Calculations on CaGe2P2 in R-3m (+1.6% biaxial strain parallel to (0001)) with r2SCAN yield a volume of 21.1 Å³/atom.
Calculations on ordered Ta2V3Ge0.5Si0.5 in P-3m1 with PBEsol yield a volume of 14.4 Å³/atom.
Calculations on VCsCl6 in C2/m with HISS yield a volume of 32.6 Å³/atom.
With HSE06, we obtain for CuSiSbS in R3m a volume of 22.1 Å³/atom.